Calculated properties

| Compound | Space group | System | Functional | Result |
|---|---|---|---|---|
| Y2CS | R-3m | - | HSE06 hybrid DFT | calculated band gap 0.40 eV |
| In2CuSe3I | Cm, No. 8 | - | HSE06 hybrid DFT | calculated least direct gap 1.25 eV; calculated band gap with spin-orbit coupling 1.18 eV |
| AuSr2Sb | Fm-3m, No. 225 | - | r2SCAN meta-GGA | density 6.69 g/cm³; energy above competing phases 18 meV/atom; cohesive energy 3.46 eV/atom |
| ZnIn2SnO6 | Ibca | Mn on Zn's site | the study of a defect (r2SCAN, against HSE06's band edges) | defect's formation energy in mid-gap, under the growth that favours it -1.50 eV |
| Y4C7 | P2_1/c, No. 14 | - | HSE06 hybrid DFT | calculated least direct gap 1.23 eV |
| Hf15CrN8 | Imm2, No. 44 | dilute Cr solute | r2SCAN meta-GGA | heat of solution of the dopant 1.90 eV; heat of solution of the dopant at saturation 1.90 eV; change of volume by one atom of the dopant -5.4 Å³; binding energy of the dopant with a vacancy 0.55 eV |
| Zn3Rh4W | P4/mmm, No. 123 | neutral vacancy on the zinc sublattice, Zn-rich growth conditions | r2SCAN meta-GGA | defect formation energy 1.46 eV |
| Cr3Mg2LuS8 | R-3m, No. 166 | - | r2SCAN meta-GGA | net moment 0.00 μB/atom |